Calculated properties

C$_6$H$_8$F$_4$Hg$_2$N$_2$ [No. 2] by rVV10 -> calculated minimum direct energy gap 2.196 eV
BeRb$_4$AsP [No. 160] by PET-OMAD-S (machine-learned potential) -> atomic volume 36 Å³ per atom
IrBaK$_2$O$_5$ [No. 71], -0.5% (001) biaxial strain by GGA-PBEsol -> density of electronic states g(E) within roughly 0.2 eV on either side of the Fermi level 0.686 states/eV per atom, strain-induced change in total energy 0.677 meV per atom, average in-plane normal stress (+ tensile, − compressive) -1.172 GPa
Zn$_5$Ni$_4$ [No. 139] by PET-OMat-S (machine-learned potential) -> elastic stiffness constant C$_{44}$ 73.88 GPa, Poisson's ratio (Voigt–Reuss–Hill average) 0.345, polycrystalline longitudinal sound velocity 4.776 km/s, S-wave velocity of the polycrystalline material 2.325 km/s, Debye temperature (elastic) 336.2 K
GaInP$_2$ [No. 156], -3% (0001) biaxial strain by PET-OMAD-S (machine-learned potential) -> strain-induced change in total energy 19.99 meV per atom, average in-plane normal stress (+ tensile, − compressive) -4.868 GPa
HfBaSb$_2$O$_8$ [No. 12], at the lattice parameters of BaHfAs$_2$O$_8$ by HSE06 hybrid DFT -> conduction-band effective mass 0.49 m_e
CuY$_2$O$_4$ [No. 139] by SevenNet-l3i5 (machine-learned potential) -> atomic volume 13 Å³ per atom
PdPtGe$_2$ [No. 31], +1.5% equibiaxial strain in (001), other strain components zero by PET-OMat-S (machine-learned potential) -> strain-induced change in total energy 6.950 meV per atom, average in-plane normal stress (+ tensile, − compressive) 4.206 GPa
Y$_2$S$_2$Se [No. 71], at the lattice parameters of Bi$_2$S$_2$Se by GGA-PBEsol -> Hill shear modulus 24.32 GPa, VRH Young's modulus 59.42 GPa, Poisson's ratio (Voigt–Reuss–Hill average) 0.222, polycrystalline longitudinal sound velocity 4.331 km/s, S-wave velocity of the polycrystalline material 2.589 km/s, Debye temperature (elastic) 276.4 K
In2SeS [P2/m] by GGA-PBEsol -> atomic volume 24 Å³ per atom
PbMg$_2$F$_6$ [No. 162] by GGA-PBEsol -> elastic stiffness constant C$_{33}$ 85.74 GPa, elastic stiffness constant C$_{44}$ 39.23 GPa, Poisson's ratio (Voigt–Reuss–Hill average) 0.317, polycrystalline longitudinal sound velocity 4.779 km/s, S-wave velocity of the polycrystalline material 2.474 km/s, Debye temperature (elastic) 342.7 K
Lu3O4I [P4/mmm] by PET-MAD-S 1.6 (machine-learned potential) (remark: without LO-TO splitting) -> ω$_{max}$(Γ) 558 cm-1
Cd4MgS4Te [Imm2] by WC -> formation energy per atom -0.7 eV per atom
ZrCa$_2$S$_2$Se$_2$ [No. 139], at a pressure of 1 GPa by HSE06 hybrid DFT -> calculated minimum direct energy gap 0.836 eV
CaLaPt2Si4 [Amm2] by HSE06 hybrid DFT -> calculated electronic band gap 0.0 eV
ZrCu [No. 221], ε_[111] = +1.5%, uniaxial by MACE-MPA-0 (machine-learned potential) -> strain-induced change in total energy 1.575 meV per atom, σ (uniaxial, tension positive) 1.916 GPa
GeSb$_4$S$_7$ [No. 164], +1.5% equibiaxial strain in (0001), other strain components zero by EV93 -> conduction-band effective mass 0.28 m_e
Cd2SnPbPAs3 [P1], +3% biaxial strain in the (001) plane by SCAN+rVV10 -> strain-induced change in total energy 9.607 meV per atom, average in-plane normal stress (+ tensile, − compressive) 1.799 GPa
ZnBa$_2$O$_3$ [No. 71], ε_[100] = +2%, uniaxial by DSH -> calculated minimum direct energy gap 3.159 eV
Al$_6$Cu [No. 139], -2.25% (001) biaxial strain by EAM (force field) -> strain-induced change in total energy 6.185 meV per atom, average in-plane normal stress (+ tensile, − compressive) -3.117 GPa
nevskite (BiSe), sheared by +1.5% between the [11-20] and [0001] axes by DFT-LDA -> calculated electronic band gap 0.0 eV
Pd$_5$Co [No. 187], +0.8% (0001) biaxial strain by vdW-DF -> magnetization M 0.5 μB/atom
Ni$_9$Y$_2$Mg [No. 160], -1.5% (10-10) biaxial strain by GGA-PBEsol -> atomic volume 13 Å³ per atom
Pt$_5$ScAs [No. 123] by r2SCAN+rVV10 -> atomic volume 16 Å³ per atom